First-principles data

## a-Hf2Si2O5N2, reaction Hf-O + HBr → Hf-Br + H-O of one molecule with one Hf-O bond, lowest-lying among such bonds considered
PBE0-D3(BJ) on r2SCAN+rVV10 geometries results
remark: barely checked against measurements; a learned potential made the glass; probably about 0.2 eV too low, to judge by coupled cluster on molecules; the search is unsure in glasses with a metal; the molecule may have easier ways to react; the attacked bond doesn't fully break
transition-state energy relative to the gas-phase molecule and pristine glass: 0.48 eV